Calculated properties

- (110) tetragonal TlInTeO$_{6}$ surface [P4$_{2}$nm]: r²SCAN+rVV10 surface energy per unit area 1.25 J m⁻²
- PbLa3Sb4Se4S8 [P1], (20-1) surface: r²SCAN+rVV10 surface energy per unit area 0.53 J m⁻²